{"formula": "ZB indium monophosphide", "case": "substitutional carbon on the indium site (CIn), uncharged, unpaired electrons: 1, C shifted off its ideal site, 1E20 defects per cm³", "xc": "PBEsol (partly with r2SCAN force constants) + T-matrix and Boltzmann transport", "remark": "the same calculation in r2SCAN missed its lab check; leaves out scattering by the defect's spin or reorientation", "lattice thermal conductivity at 200 K [W/(m K)]": 25.8, "lattice thermal conductivity at 400 K [W/(m K)]": 14.9, "lattice thermal conductivity at 600 K [W/(m K)]": 10.4}
{"formula": "IGZO (ZnInGaO₄)", "sg": "R3m", "case": "substitutional beryllium on the zinc site (BeZn), ordered structure, neutral defects at 1 × 10²⁰ cm⁻³, 300 K, RTA", "xc": "r2SCAN + T-matrix and Boltzmann transport", "remark": "this method missed its lab check; the real, disordered material conducts heat much less well", "phonon frequency (below which 50% of the heat is carried) [THz]": 1.6, "phonon mean free path (below which 50% of the heat is carried) [nm]": 220}